r²SCAN+rVV10 gives a surface O atom (bonded to Si, and to Hf of the adsorbate; 0.3 Å below the adsorbate-free surface's top heavy atom) beside the adsorbed product of the step O-HfCl3* + H2S → O-HfCl2(SH)* + HCl (earlier: HfCl4 binds at O-H and loses Cl as HCl) on SiO2(101) (α-cristobalite, single SiOH: 4.9 nm⁻²) (surface coverage 0.61 nm⁻²) (remark: the product may have lower forms) a bond length O-Si of 1.62 Å and a bond length O-Hf (to the adsorbate) of 1.92 Å.